{"formula": "cluster of 2 Pt atoms on the 2×1-reconstructed Si(100) surface with one H adsorbed on each dimer atom", "case": "putative ground state, reactive adsorption included", "xc": "rev-vdW-DF2", "remark": "the same calculation in r2SCAN+rVV10 missed its lab check; it reacts with the surface, and a lower structure may well be missing", "binding energy per atom against isolated adatoms (positive if bound) [eV]": 0.29, "energy per atom relative to the bulk metal [eV]": 0.63}
{"formula": "Br-doped β-Ga₂O₃ (C2/m, 2.78% of O sites substituted, 1.6×10²¹ cm⁻³)", "case": "periodic array of neutral dopants, site beside 3 Ga (1 of them tetrahedral), at the undoped r2SCAN lattice, no spin-orbit coupling", "xc": "TASK on r²SCAN geometries", "remark": "not checked against measurements; forms that distort the whole host were lower", "shift of the valence band edge on doping (aligned at the host's cores) [eV]": 0.079, "spectral weight kept by the valence band edge [%]": 80, "share of the valence band edge on Br [%]": 12, "shift of the conduction band edge on doping (aligned at the host's cores) [eV]": -0.063, "spectral weight kept by the conduction band edge [%]": 95, "share of the conduction band edge on Br [%]": 1.1}
{"formula": "Mg occupying Al sites at a symmetric tilt boundary in CsCl-type RuAl (Σ = 5, boundary plane (310), tilt axis [001])", "case": "solute coverage of 1.18 nm⁻²", "xc": "r2SCAN", "remark": "not checked against measurements", "segregation energy from the same sort of site in bulk RuAl (negative if bound) (most stable site) [eV]": -1.07}
{"formula": "2H-MoTe₂", "sg": "P6₃/mmc, hexagonal", "case": "Re substituting for Mo", "xc": "HSE06", "highest stable charge [e]": 1, "lowest stable charge [e]": -1}
{"formula": "amorphous SiO2 with 4.1 OH per nm²", "case": "reaction Ru(chd)(CO)3 → Ru(chd)(CO)2* + CO (Ru(chd)(CO)3 = tricarbonyl(1,3-cyclohexadiene)ruthenium) at a full inhibitor layer of (dimethylamino)trimethylsilane (bound by SiMe3(NMe2) + H* → SiC3H9* + C2H7N; 2.8 per nm²), 1.45 nm² cell, gas at 10 Pa", "xc": "transition-state theory on rev-vdW-DF2//r²SCAN+rVV10", "remark": "not checked against measurements; from a constrained structure, not a true saddle; one patch of a glass that a learned potential made; the slab has a lower form; with estimated vibrations", "Arrhenius activation energy of the reaction from the adsorbed state (250 °C) [eV]": 2.22, "log10 of the rate constant of the reaction from the adsorbed state in s⁻¹ (250 °C)": -7.5, "log10 of the reaction probability per collision (250 °C)": -22.3}
{"formula": "water-induced Si–Si bond scission in the Si(OH)₃-SiH₃ cluster model of silicon in aqueous solution", "case": "3 additional explicit water molecules, pure water, associative mechanism", "xc": "ωB97M-V/SMD//B3LYP-D4", "remark": "this method missed its lab check; the change with temperature is unreliable", "Gibbs energy barrier at 80 °C (largest rise from the reactants or any minimum reached first) [kJ/mol]": 107.3, "log10 of the Eyring rate per bond in s⁻¹ (80 °C, in pure water)": -3.0, "Gibbs energy barrier at 160 °C (largest rise from the reactants or any minimum reached first) [kJ/mol]": 121.7, "log10 of the Eyring rate per bond in s⁻¹ (160 °C, in pure water)": -1.7}
{"formula": "gaseous Rh(acac)3", "case": "acac: acetylacetonate", "xc": "ωB97M-V//PBE0-D3(BJ)", "ground-state spin multiplicity": 1}
{"formula": "CsCl-type LiPb", "case": "r2SCAN-relaxed structure", "xc": "HSE06", "remark": "the lattice has imaginary phonons at 295 K in one or more functionals", "ballistic conductance per area (across the (001) plane) [×10¹⁵ S/m²]": 0.784, "ballistic conductance per area (across the (110) plane) [×10¹⁵ S/m²]": 0.902, "ballistic conductance per area (across the (111) plane) [×10¹⁵ S/m²]": 0.987}
{"formula": "gaseous GeH2Me2", "case": "name: dimethylgermane", "xc": "ωB97X-D3(BJ)", "Hirshfeld charge on the Ge atom [e]": 0.32, "Hirshfeld charge on each lone H on the central Ge [e]": -0.07, "Hirshfeld charge on each methyl ligand [e]": -0.09}
{"formula": "the reaction BHCl2* → BCl2* + H* on Ir(111)", "xc": "harmonic transition-state theory on optB88-vdW//rev-vdW-DF2", "remark": "the same calculation in rev-vdW-DF2 missed its lab check on barriers; the saddle is mainly another motion than the bond's breaking", "log10 of the forward rate constant in s⁻¹ (200 °C)": 10.9, "log10 of the forward rate constant in s⁻¹ (300 °C)": 11.3, "log10 of the forward rate constant in s⁻¹ (400 °C)": 11.6, "log10 of the backward rate constant in s⁻¹ (300 °C, per site at unit coverages)": 4.6, "log10 of the reaction probability per collision from the gas (300 °C)": 0.0}
{"formula": "Cl adlayer on the Si-terminated TaSi₂(10-12) surface", "case": "in-plane cell area 1.53 nm²", "xc": "rev-vdW-DF2", "remark": "not checked against measurements", "mean formation energy per adsorbate (0.7 per nm², against Cl2(g)) [eV]": -2.21, "mean formation energy per adsorbate (2.6 per nm², against Cl2(g)) [eV]": -2.21, "mean formation energy per adsorbate (3.9 per nm², against Cl2(g)) [eV]": -2.18, "mean formation energy per adsorbate (5.2 per nm², against Cl2(g)) [eV]": -2.17, "mean formation energy per adsorbate (6.5 per nm², against Cl2(g)) [eV]": -2.11}
{"formula": "β-Si₃N₄(0001) terminated with 6.0 NH₂ and 6.0 NH groups per nm²", "case": "reaction N-H* + ZrCl4 → N-ZrCl3* + HCl (first ligand exchange), A = 1.50 nm² per surface cell", "xc": "RPBE//r²SCAN+rVV10", "remark": "r2SCAN+rVV10 missed its lab check on barriers; a higher saddle may lie on the way; other bonds change too", "activation barrier (from the adsorbed state) [eV]": 1.35, "overall barrier (largest rise from any state to a later one, desorption included) [eV]": 1.35}